* Ba$_{2}$Pd$_{6}$GaAs(10-10) surface (space group R-3m), 7.6 Å film: DFT (r2SCAN) mean distance to the nearest neighbour 2.583 Å, distance between the film's outermost nuclei 6.659 Å, shortest distance between two atoms 2.310 Å